Simulation summary

With PET-OMat-S (machine-learned potential), we obtain for cubic perovskite NiKF<sub>3</sub> ([110] axis strained uniaxially by -1.2%) a ΔE vs. the undeformed cell of 0.595 meV atom⁻¹ and a σ<sub>uniaxial</sub> (tensile > 0) of -1.187 GPa.

With PBE+D3(BJ), we obtain for ordered AlSe<sub>0.5</sub>S<sub>0.5</sub> in No. 187 (biaxially strained by +0.75% in the (0001) plane) a mean atomic volume of 23.1 Å³ per atom.